Computed values

LaNiRuGe2 (I-4m2, no. 119), (100) facet, 12.2 Å thick by optB88-vdW -> density of states within about 0.2 eV of the Fermi level 0.498 states/eV per atom
ZnTeMoO6 (P21212, no. 18), 2D form, 1 monolayer by HSE06+D3 -> calculated smallest direct gap 4.536 eV
CuCd2AlS4 (I-4, no. 82) by PBEsol -> elastic Debye temperature 288.4 K
NaAlSe2 (C2/m, no. 12), (001) facet, 5.6 Å thick by PET-MAD-S 1.6 (machine-learned potential) -> surface energy 0.51 J/m2
3R-GaSe, Mo_Se (site 2 of 2), sublattice concentration 1/14 by rVV10 -> substitution energy 4.63 eV
CsPtF6 (R-3m, no. 166), (11-20) facet, 8.0 Å thick by r2SCAN -> density of states within about 0.2 eV of the Fermi level 1.786 states/eV per atom
YScAl4 (F-43m), Mg substituting for Sc, 1 in 8 by PET-OMAD-S (machine-learned potential) -> substitution energy 1.26 eV
NbSe2 (P63/mmc, no. 194), Lu_Nb (site 2 of 2), sublattice concentration 1/12 by vdW-DF-cx (remark: doubtful: it includes the strain energy of another functional's geometry) -> substitution energy -0.54 eV
RhPO5 (C2/c, no. 15), P_i×, supercell size: 28 atoms, reference: pure elements by r2SCAN-L (remark: doubtful: it includes the strain energy of another functional's geometry) -> formation energy -3.55 eV
Al8Ge (I4/mmm), neutral Ge-on-Al antisite (next to 11 Al and 1 Ge), 27-atom cell, Ge-rich by r2SCAN -> formation energy 0.68 eV
rutile NiF2 (P42/mnm, no. 136), Cu_Ni, sublattice concentration 1/8 by N12 -> net spin moment of the cell 0.999 μB, largest spin moment on one atom 1.578 μB
Co2NiSi3 (P-3m1, no. 164) by r2SCAN -> formation energy -0.28 eV/atom